Simulation summary

Cs₂MoOBr₅ in I4mm, biaxially strained by +3% in the (001) plane, cell otherwise fixed; hybrid DFT (HSE06); largest single-site spin moment (m_max) 0.482 μ_B; strain energy 3.124 meV per atom; mean in-plane stress (negative in compression) 0.427 GPa
Rb₂CrF₅ in P4/mmm; HSE03; largest single-site spin moment (m_max) 2.559 μ_B
Cs₂KMoBrF₅ in I4mm, -3% (001) biaxial strain; hybrid DFT (HSE06); largest single-site spin moment (m_max) 1.975 μ_B; strain energy 3.169 meV per atom; mean in-plane stress (negative in compression) -0.502 GPa
YVOSe₂ in C2/m; hybrid DFT (HSE06); largest single-site spin moment (m_max) 1.921 μ_B
MnHgCl₂ in C2/m; hybrid DFT (HSE06); largest single-site spin moment (m_max) 4.622 μ_B
LiSrCuF₆ in P312, uniaxially strained by +2.25% along [11̄00], zero transverse strain; r²SCAN+D4; largest single-site spin moment (m_max) 1.237 μ_B; strain energy 1.958 meV per atom; uniaxial stress (+ tensile, − compressive) 2.106 GPa
Fe2RhAu in C2/m; hybrid DFT (HSE06) (remark: doubtful: the run may have ended in a false, metastable or unconverged electronic or spin state); largest single-site spin moment (m_max) 3.498 μ_B
LiFeO2 in P2/c; hybrid DFT (HSE06); largest single-site spin moment (m_max) 4.074 μ_B; vs measured: LiFeO2 (tetragonal, I41/amd): ordered moment = 4.5 μB (for Fe, 77 K)
Fr₂MnI₂Cl₄ in I4/mmm, +1% (001) biaxial strain; r²SCAN+rVV10; largest single-site spin moment (m_max) 3.489 μ_B; strain energy 0.841 meV per atom; mean in-plane stress (negative in compression) 0.408 GPa
NaLi₂MoF₆ in R3̄, uniaxially strained by +1.5% along [0001]; DFT-PBEsol; largest single-site spin moment (m_max) 1.920 μ_B; strain energy 0.639 meV per atom; uniaxial stress (+ tensile, − compressive) 1.156 GPa
CaPr₂S₃ in P3̄m1, constrained to the CaLu₂S₃ lattice; HSE03; largest single-site spin moment (m_max) 1.940 μ_B
Cd₂MnS₃ in P6₃mc, +3% (112̄0) biaxial strain; hybrid DFT (HSE06) (remark: not the ground state); largest single-site spin moment (m_max) 4.561 μ_B; strain energy 11.81 meV per atom; mean in-plane stress (negative in compression) 2.611 GPa
Na₂MnSnI₆ in R3; hybrid DFT (HSE06); largest single-site spin moment (m_max) 4.713 μ_B
ZnCrF₆ in R3̄; vdW-DF-cx; largest single-site spin moment (m_max) 1.827 μ_B
Rb4RuO4 in C2/m, +1.12% shear strain between [100] and [010]; hybrid DFT (HSE06); largest single-site spin moment (m_max) 1.143 μ_B; strain energy 0.057 meV per atom; σ_shear 0.076 GPa
Ba₂SrMn₂O₈ in R3̄m; TASK; largest single-site spin moment (m_max) 1.880 μ_B
NiNb2O6 in C2/m; WC; largest single-site spin moment (m_max) 1.606 μ_B
Li₃IrO₄ in Cmmm; LAK (remark: not the ground state); largest single-site spin moment (m_max) 1.184 μ_B
CoSn2I6 in C2/m, on the lattice of CoPb2I6; DFT (LDA); largest single-site spin moment (m_max) 2.260 μ_B
Sr₂Mn₂OTe₂F₂ in I4/mmm; DFT (LDA); largest single-site spin moment (m_max) 4.027 μ_B
NiAgC₄N₄ in Cmcm; DFT (LDA); largest single-site spin moment (m_max) 0.000 μ_B
Sr₂MnZnO₂Se₂ in Cm, constrained to the Sr₂MnZnO₂S₂ lattice; LDA+U; largest single-site spin moment (m_max) 4.405 μ_B
FrRuF6 in R-3m; hybrid DFT (HSE06); largest single-site spin moment (m_max) 1.899 μ_B
fluorite-type chromium dioxide in Fm3̄m; GAM; largest single-site spin moment (m_max) 2.698 μ_B
α-AuO₂F₆, at 1 GPa; rVV10; largest single-site spin moment (m_max) 0.322 μ_B
barium gadolinium tantalate (Ba₂GdTaO₆) in Fm3̄m, constrained to the Ba₂ScTaO₆ lattice; PBEsol+SOC; largest single-site spin moment (m_max) 6.693 μ_B; maximum magnitude of the site-projected orbital moment 0.014 μ_B
Cs₂VMnF₆ in Fm3̄m; HLE16; largest single-site spin moment (m_max) 4.742 μ_B
InGaAlVAs₄ in Pm; DFT (LDA); largest single-site spin moment (m_max) 2.232 μ_B
Li3UO4 in I4/mmm, +1% uniaxial strain along [100]; OFR2; largest single-site spin moment (m_max) 1.050 μ_B; strain energy 0.391 meV per atom; uniaxial stress (+ tensile, − compressive) 2.088 GPa
rubidium hexafluoroiridate(V) (RbIrF₆) in R3̄m, constrained to the KIrF₆ lattice; DFT (LDA); largest single-site spin moment (m_max) 1.151 μ_B
nickel germanate (Ni₂GeO₄) in Fd3̄m, -1% (001) biaxial strain; DFT-PBEsol; largest single-site spin moment (m_max) 1.560 μ_B; strain energy 1.872 meV per atom; mean in-plane stress (negative in compression) -3.089 GPa; vs measured: unstrained Ni2GeO4 (spinel, Fd-3m): ordered moment = 2.2 μB (for Ni, neutron diffraction)
MoHgInF₆ in P312, constrained to the MoZnInF₆ lattice; mBEEF; largest single-site spin moment (m_max) 2.602 μ_B